First-principles data

DFT-r2SCAN run on Ga₄Cd₅Au (space group R-3m), in the AuZn₅Ga₄ lattice finished: density of states within about 0.2 eV of the Fermi level = 0.285 states/eV per atom
DFT-r2SCAN run on Si2CGe (space group Pmc21), -1.5% biaxial strain in the (100) plane finished: density of states within about 0.2 eV of the Fermi level = 0.051 states/eV per atom, energy relative to the unstrained cell = 7.162 meV/atom, mean in-plane stress, positive in tension = -5.195 GPa
r²SCAN-L run on GaZn₃Y₄ (space group R-3m) finished: density of states within about 0.2 eV of the Fermi level = 0.844 states/eV per atom
DFT-r2SCAN run on ScP (space group P-6m2), uniaxially strained by -1.5% along [11-20] finished: density of states within about 0.2 eV of the Fermi level = 0.094 states/eV per atom, energy relative to the unstrained cell = 2.073 meV/atom, uniaxial stress, positive in tension = -2.174 GPa
DFT-PBEsol run on Eu3SnZnTe5 (space group R3m), at 1 GPa (remark: doubtful) finished: density of states within about 0.2 eV of the Fermi level = 1.248 states/eV per atom
GAM run on PdLa₄PS₂ (space group P2/m) finished: density of states within about 0.2 eV of the Fermi level = 0.911 states/eV per atom
r²SCAN+D3(BJ)-ATM run on TiNb3C4 (space group Pmm2), on the lattice of TiNb3B4 finished: density of states within about 0.2 eV of the Fermi level = 0.469 states/eV per atom
DFT-HSE06 run on V5Ru3 (space group P4/mmm), +1.5% biaxial strain in the (001) plane finished: density of states within about 0.2 eV of the Fermi level = 0.704 states/eV per atom, energy relative to the unstrained cell = 9.825 meV/atom, mean in-plane stress, positive in tension = 7.987 GPa
PBEsol+U run on Gd2AgZn (space group P4/mmm), -2% biaxial strain in the (001) plane finished: density of states within about 0.2 eV of the Fermi level = 0.748 states/eV per atom, mean Fermi velocity = 3.430 10⁵ m/s, spin polarisation near the Fermi level = 29.53 %, largest spin moment on one atom = 7.033 μB
DFT-r2SCAN run on CaPt2AlGa (space group P4/nmm), on the lattice of CaPt2AlSi finished: density of states within about 0.2 eV of the Fermi level = 0.443 states/eV per atom
DFT-r2SCAN run on CoRh₂As (space group I4/mmm), in the Rh₂CoSb lattice finished: density of states within about 0.2 eV of the Fermi level = 0.466 states/eV per atom, mean Fermi velocity = 4.533 10⁵ m/s, spin polarisation near the Fermi level = 6.62 %, largest spin moment on one atom = 2.101 μB, orbital moment of the most magnetic element = 0.078 μB
DFT (LDA) run on hexagonal SnPt finished: density of states within about 0.2 eV of the Fermi level = 0.370 states/eV per atom, mean Fermi velocity = 9.676 10⁵ m/s